Calculated properties

## Ti2Fe2RhCuAl2 [P-4m2]
PBEsol+DMFT results
largest persistent d-electron local moment in the paramagnet: 0.294 Bohr magnetons
largest unscreened (instantaneous) d-shell local moment: 1.697 Bohr magnetons
quasi-particle mass in units of the bare band mass: 1.339

## NiAgF4 [Cmmm]
vdW-DF-C09 results
atomic volume: 12.9 Å³/atom

## In7Bi2 [P-31m]
DFT-PBEsol results
computed E_g: 0.00 eV

## Ti4Ru3Cu [C2/m]
BEEF-vdW results
remark: doubtful: it includes the strain energy of another functional's geometry
energy difference ΔE with respect to the Pmmm ordered configuration: 0.305 meV per atom